Simulation summary

Q: What does r2SCAN give for the SrCa$_{2}$SnTe$_{4}$(111) surface [Pmm2]?
A: The γ$_{surf}$ is 0.35 J/m^2.

Q: What does r2SCAN give for the (110) surface of Au2SiO3 [P41] (remark: may be polar)?
A: The γ$_{surf}$ is 0.52 J/m^2.

Q: What does r²SCAN+D4 give for the tetragonal bismuthyl iodide(001) surface [P4/nmm]?
A: The γ$_{surf}$ is 0.11 J/m^2.

Q: What does r²SCAN+U give for the molybdic oxide(100) surface [Pnma]?
A: The γ$_{surf}$ is 0.30 J/m^2.

Task: estimate the r2SCAN result for the TiNi3-type ThPd$_{3}$(10$\bar{1}$0) surface [P6$_{3}$/mmc].
Answer: γ$_{surf}$ 1.46 J/m^2

Task: estimate the PBEsol result for the BaPd(010) surface [Cmcm].
Answer: γ$_{surf}$ 0.34 J/m^2

Task: estimate the r2SCAN result for the Sc$_{2}$BAs$_{3}$O$_{12}$(10$\bar{1}$1) surface [P6$_{3}$/m].
Answer: γ$_{surf}$ 0.81 J/m^2

Q: What does r²SCAN+rVV10 give for the K$_{3}$Y$_{4}$Te$_{8}$(0001) surface [R$\bar{3}$m]?
A: The γ$_{surf}$ is 0.17 J/m^2.

Task: estimate the PBEsol result for the (201) surface of LaCoAl [C2/m] (no spin).
Answer: γ$_{surf}$ 1.16 J/m^2

Q: What does r²SCAN+U+rVV10 give for the VO[BO$_{2}$F(OH)](110) surface [P$\bar{1}$] (remark: perhaps lowered by a distortion)?
A: The γ$_{surf}$ is 0.29 J/m^2.

Task: estimate the r²SCAN+rVV10 result for the Nb$_{4}$C$_{3}$(13$\bar{1}$) surface [C2/c].
Answer: γ$_{surf}$ 3.06 J/m^2

Task: estimate the r2SCAN result for the Ge$_{2}$Sb$_{2}$O$_{9}$(100) surface [C2/c].
Answer: γ$_{surf}$ 1.14 J/m^2

Task: estimate the r2SCAN result for the (121) surface of Ti2CuAuSi2 [Pmc21].
Answer: γ$_{surf}$ 1.69 J/m^2

Q: What does r2SCAN give for the (0001) surface of Sr2P [R-3m]?
A: The γ$_{surf}$ is 0.26 J/m^2.

Q: What does PBEsol give for the LiCo$_{2}$Ni$_{6}$Ga$_{9}$As$_{2}$(001) surface [P2/m] (spin-paired calculation)?
A: The γ$_{surf}$ is 1.31 J/m^2.

Task: estimate the PBEsol result for the (0001) surface of V3IrAl2 [P6/mmm].
Answer: γ$_{surf}$ 2.37 J/m^2